DFT results

W, diffusion of interstitial B, path: the lowest for long-range travel; DFT (PBEsol); migration barrier: 1.63 eV
an isolated pair of neutral Mg and V atoms, lowest electronic state found, spin-unrestricted; scalar-relativistic r2SCAN; expectation value of S² (0.15 Å apart): 3.75; expectation value of S² (0.2 Å apart): 3.75; expectation value of S² (0.25 Å apart): 3.75; expectation value of S² (0.3 Å apart): 3.75; expectation value of S² (0.35 Å apart): 0.76; expectation value of S² (0.4 Å apart): 0.76
amorphous Ga-Zn oxide (Ga:Zn = 1:5), Zn atom (neighbours O at 1.90, 1.96 and 2.06 Å; nearest metal Zn at 2.65 Å; 1.83 Å from the defect) with the most spin in its sphere at an O vacancy (charge +1; the missing O was bonded to 4 Zn; nearest metals Zn at 1.8 Å, Zn at 1.9 Å, Zn at 2.0 Å, Zn at 2.4 Å and Zn at 3.1 Å); HSE06 on r2SCAN geometries (remark: not checked against measurements; a learned potential made the glass; the isotropic part lacks core polarization; this form is never the stable one in HSE06); isotropic ⁶⁷Zn hyperfine coupling: 295 MHz; principal ⁶⁷Zn hyperfine value (smallest in size): 281 MHz; principal ⁶⁷Zn hyperfine value (middle in size): 285 MHz; principal ⁶⁷Zn hyperfine value (largest in size): 318 MHz
Si(111), with one H on each top Si atom, etch step (*Si)SiBr3 + HCl(g) → *SiH + SiBr3Cl(g) (HCl breaking the last Si-Si back bond), 1.15 nm² cell; rev-vdW-DF2//r2SCAN+rVV10 (remark: not checked against measurements); adsorption energy before reaction (negative if bound): -0.22 eV; reaction energy (from the separated reactants to the separated products): -0.27 eV; reaction energy (from the separated reactants to the adsorbed products, before desorption): -0.52 eV; desorption energy of the gaseous product: 0.25 eV
full-Heusler Ga2IrLi, r2SCAN structure; r2SCAN + SOC; product ρλ of resistivity and mean free path (constant mean free path): 8.67 ×10⁻¹⁶ Ω m²
V_OH defect (one H inside an O vacancy) in amorphous In2O3, charge 0, with H bonded to In at 1.80 Å, and 2.85 Å from the nearest O; DFT (r2SCAN) (remark: a learned potential made the glass); Bader charge of H: -0.42 e
low-density non-crystalline InGaZnO4 (mass density 5.53 g/cm³), O atom (neighbours Ga at 1.81 Å (which has 5 O), Zn at 1.93 Å (4 O), Zn at 1.96 Å (4 O); 3.48 Å from the defect) at an O vacancy holding one H (charge +1; as H on metal; the missing O was bonded to 1 Ga and 3 Zn; nearest metals Ga at 1.9 Å, Zn at 2.1 Å, Zn at 2.7 Å, Zn at 3.3 Å and Zn at 3.4 Å); LAK on r2SCAN geometries (remark: such values missed their lab check; a learned potential made the glass); quadrupole coupling C_Q of ¹⁷O: -3.20 MHz; field-gradient asymmetry η: 0.82
AlAs, antisite As on the Al sublattice, in its lowest form at each charge; hybrid DFT (HSE06) (remark: not checked against measurements); isotropic principal value of the elastic dipole (positive if it expands the crystal) (charge +2, Fermi level at the valence band top): 1.2 eV
gaseous SnPhCl3⁺, doublet, cation of: trichloro(phenyl)tin; ωB97X-D3(BJ); Hirshfeld charge on the Sn atom: 0.57 e; Hirshfeld charge on the phenyl ligand: 0.78 e; Hirshfeld charge on each Cl atom: -0.11 e; Hirshfeld spin population on the Sn atom: 0.00; Hirshfeld spin population on the phenyl ligand: 1; Hirshfeld spin population on each Cl atom: 0.00
low-density SiO2 glass, one Ar atom, at one cell's bottleneck, in a ring of 9 Si and 9 O atoms, centred 2.61 Å from the nearest atom of the undisturbed glass, closest contact Ar to O 2.83 Å; transition-state theory on r2SCAN+rVV10 (remark: not checked against measurements; the glass is a bond-switching model; uncertain by an order of magnitude or more; a real film may be far more permeable); log10 of the permeability in mol/(m s Pa) (that cell's, dilute gas, 25 °C): -15.1; log10 of the permeability in mol/(m s Pa) (that cell's, dilute gas, 200 °C): -14.5; log10 of the permeability in mol/(m s Pa) (that cell's, dilute gas, 400 °C): -14.1; log10 of the permeability in mol/(m s Pa) (that cell's, dilute gas, 900 °C): -13.8
single I-for-Si substitution 0.6 Å under the mixed Co–Si termination of CoSi(100), I relaxes off the site; BEEF-vdW on rescaled rev-vdW-DF2 geometries (remark: the same calculation in rev-vdW-DF2 missed its lab check on pure metals; the clean slab may be magnetic); substitution energy (I taken from gaseous HI minus ½ H2, Si returned to solid Si): 0.61 eV
hafnon (HfSiO4), N on the O site complexed with N on the O site, charge 0; DFT (r2SCAN) (remark: such values missed their lab check); initial-state Si 2p binding-energy shift from the perfect crystal (one atom 2.1 Å from the defect's centre): -0.26 eV; initial-state Si 2p binding-energy shift from the perfect crystal (one atom 2.2 Å from the defect's centre): -0.33 eV; initial-state O 1s binding-energy shift from the perfect crystal (one atom 2.5 Å from the defect's centre, the lower in value of 2 sorts there): -0.37 eV; initial-state O 1s binding-energy shift from the perfect crystal (one atom 2.5 Å from the defect's centre, the higher in value of 2 sorts there): -0.23 eV; initial-state O 1s binding-energy shift from the perfect crystal (one atom 2.8 Å from the defect's centre, the lower in value of 2 sorts there): -0.20 eV; initial-state O 1s binding-energy shift from the perfect crystal (one atom 2.8 Å from the defect's centre, the higher in value of 2 sorts there): -0.09 eV
clean Cu(111), reaction C5HF6O2* + H2 → Hhfac + H* at a full inhibitor layer of hexafluoroacetylacetone (enol) (bound by Hhfac → C5HO2F6* + ½ H2; 2.7 per nm²), 1.48 nm² cell, gas at 10 Pa; transition-state theory on optB88-vdW//r2SCAN+rVV10 (remark: r2SCAN+rVV10 missed its lab check on layers' densities and losses; a lower path may exist); log10 of the reverse rate constant in s⁻¹ (250 °C): 5.1; log10 of the reaction probability per collision (250 °C): -8.7
amorphous indium gallium zinc oxide with an atomic ratio of In:Ga:Zn = 1:1:2, O atom (neighbours In at 2.03 Å (which has 4 O), Zn at 2.13 Å (4 O), Zn at 2.13 Å (4 O), In at 2.44 Å (6 O); 2.6 Å from the defect) at an O vacancy holding one H (charge +1; as H on metal; the missing O was bonded to 3 In and 1 Zn; nearest metals Zn at 1.9 Å, In at 2.2 Å, In at 2.3 Å, In at 2.7 Å and Zn at 3.6 Å); LAK on r2SCAN geometries (remark: such values missed their lab check; a learned potential made the glass; includes a lasting rearrangement of the glass); quadrupole coupling C_Q of ¹⁷O: -3.18 MHz; field-gradient asymmetry η: 0.31
Ni(cyclo[C(CHCH3)CHCHCHCH])* dissociation on Si-terminated NiSi2(111) (forming Ni* + cyclo[C(CHCH3)CHCHCHCH]*); rev-vdW-DF2; Ni-C distance in the transition state (breaking bond): 2.65 Å; magnitude of the transition state's imaginary frequency (rigid slab): 40 cm-1; net Bader charge on the adsorbate in the transition state: -1.20 e; zero-point correction to the forward barrier: -0.01 eV
gaseous BaCl2⁻, doublet, anion of: barium dichloride; ωB97X-D3(BJ); Hirshfeld charge on the Ba atom: 0.07 e; Hirshfeld charge on each Cl atom: -0.54 e; Hirshfeld spin population on the Ba atom: 0.98; Hirshfeld spin population on each Cl atom: 0.01
appearance of H⁺ from gaseous AlH2(OH2) under electron impact (co-products: AlH(OH2) + 2 e⁻); PBE0-D3(BJ)//ωB97X-D3(BJ) (remark: not checked against measurements; a structure keeps a stray imaginary mode); thermochemical threshold energy at 0 K: 15.97 eV
bare Rh(111), surface Rh atom (bonded to 9 Rh, and to 2 C of the adsorbate; 0.2 Å above the adsorbate-free surface's top heavy atom; one of 3 alike) beside intact adsorbed benzene, coverage 1.01 per nm²; r2SCAN+rVV10; shortest bond length Rh-Rh: 2.67 Å; longest bond length Rh-Rh: 2.79 Å; bond length Rh-C (to the adsorbate): 2.17 Å
AlHCl2 adsorbed on the Mo(110) surface; r2SCAN+rVV10//rev-vdW-DF2 (remark: the same calculation in rev-vdW-DF2 missed its lab check on binding energies; some starts fell apart, so it may be short-lived); harmonic free energy of adsorption at 10 Pa (200 °C): -1.66 eV; harmonic free energy of adsorption at 10 Pa (300 °C): -1.41 eV; harmonic free energy of adsorption at 10 Pa (400 °C): -1.16 eV
otherwise bare Si(001)-(2×1), reaction Cl* + H* → HCl(g) (recombinative desorption) at neighbouring atoms of two dimers in one row (Si-Cl and C-H), 2.36 nm² cell; transition-state theory on r2SCAN+rVV10 (remark: this method missed its lab check on barriers; a higher saddle may lie on the way; a state with two lone dangling bonds may have a lower, spin-polarized form; other bonds change too; the products lie above the transition state; the surface rearranged as it relaxed); log10 of the rate constant of crossing the barrier in s⁻¹ (400 °C): -4.4; log10 of the rate constant of crossing the barrier in s⁻¹ (600 °C): -0.1; log10 of the rate constant of crossing the barrier in s⁻¹ (800 °C): 2.5; log10 of the rate constant of crossing the barrier in s⁻¹ (1000 °C): 4.4
reaction CH2NH* → CHNH* + H* on Si-terminated ZrSi2(021) (axes c < a < b); harmonic transition-state theory on RPBE//rev-vdW-DF2; log10 of the forward rate constant in s⁻¹ (200 °C): 3.8; log10 of the forward rate constant in s⁻¹ (300 °C): 5.4; log10 of the forward rate constant in s⁻¹ (400 °C): 6.6; log10 of the backward rate constant in s⁻¹ (300 °C, per site at unit coverages): 3.1; log10 of the reaction probability per collision from the gas (300 °C): -2.9
atomic Cl adsorbed on Ni-terminated δ-Ni2Si(100) (axes b < a < c); r2SCAN+rVV10//rev-vdW-DF2 (remark: the same calculation in rev-vdW-DF2 missed its lab check on binding energies); harmonic free energy of adsorption at 10 Pa (200 °C): -2.68 eV; harmonic free energy of adsorption at 10 Pa (300 °C): -2.48 eV; harmonic free energy of adsorption at 10 Pa (400 °C): -2.27 eV
surface reaction Al(C2H5)3* + TiI4* → Al(C2H5)3I* + TiI3* on the Al-terminated γ-TiAl(110) surface; harmonic transition-state theory on r2SCAN+rVV10//rev-vdW-DF2 (remark: the same calculation in rev-vdW-DF2 missed its lab check on barriers; only an estimate, as no saddle converged; the slab's lower magnetic state isn't used); log10 of the backward rate constant in s⁻¹ (300 °C, per site at unit coverages): 1.0
surface-fluorinated monoclinic ZrO2(-111) (F coverage: 18.0 atoms/nm²), reaction Zr* + 4 F* + 2 pyridine(g) → Zr vacancy + ZrF4(py)2(g) (py = pyridine) at a top Zr atom (originally bonded to already come out onto the surface, 6.4 Å from its site, and has 6 F), in a rebuilt form of the surface, 1.33 nm² cell; rev-vdW-DF2//r2SCAN+rVV10 (remark: not checked against measurements; the surface has many rebuilt forms, and lower ones may exist; the surface is metastable, as it has a lower form); overall reaction energy per atom removed: 0.10 eV